Computed values

bare rutile SnO2(110), reaction Sn* + 2 Al(C2H5)3(g) → [2 Al in Sn's place, with 2 C2H5 adsorbed]* + Sn(C2H5)4(g) at a top Sn atom (originally bonded to 5 O), 1.29 nm² cell
functional: r2SCAN+rVV10
remark: not checked against measurements; a state may be metastable; sensitive to the slab's thickness
energy change of the conversion reaction: -8.39 eV